DFT (r2SCAN) predicts that Be2La2GeO7 in #113 has a refractive indices for light polarised (across c) of 1.929 and a refractive indices for light polarised (along c) of 1.878.
r2SCAN and r2SCAN+rVV10 predicts that silver aluminum diselenide (AgAlSe2) in #115 has a refractive indices for light polarised (across c) of 2.439 and a refractive indices for light polarised (along c) of 2.549. In the lab, AgAlSe2 (chalcopyrite, I-42d) shows a refractive index of 2.47.
r2SCAN and r2SCAN+rVV10 predicts that P2TeSe6 in #146 has a refractive indices for light polarised (across c) of 3.448 and a refractive indices for light polarised (along c) of 2.662.
r2SCAN and r2SCAN+rVV10 predicts that Mo2SeS3 in #187 has a refractive indices for light polarised (across c) of 3.893 and a refractive indices for light polarised (along c) of 2.463.
DFT (r2SCAN) predicts that ZnAl2Te3Se in P1 has a refractive indices for light polarised (at θ = 51° from z and φ = −62° from x) of 2.624, a refractive indices for light polarised (at θ = 80° from z and φ = 36° from x) of 2.641 and a refractive indices for light polarised (at θ = 41° from z and φ = 137° from x) of 2.669.
DFT (r2SCAN) predicts that 4H-aluminum nitride in #186 has a refractive indices for light polarised (across c) of 2.052 and a refractive indices for light polarised (along c) of 2.075. In the lab, AlN (hexagonal, P63mc) shows a refractive index of 2.13 (single crystal, at 589 nm, in the basal plane) and a refractive index of 2.2 (single crystal, at 589 nm, along c).
DFT (r2SCAN) predicts that Cu2BaF8 in #5 has a refractive indices for light polarised (at θ = 76° from z and φ = 0° from x) of 1.717, a refractive indices for light polarised (along b) of 1.884 and a refractive indices for light polarised (at θ = 14° from z and φ = 180° from x) of 2.003.
DFT (r2SCAN) predicts that AgDyTe2 in #113 has a refractive indices for light polarised (across c) of 3.196 and a refractive indices for light polarised (along c) of 3.062.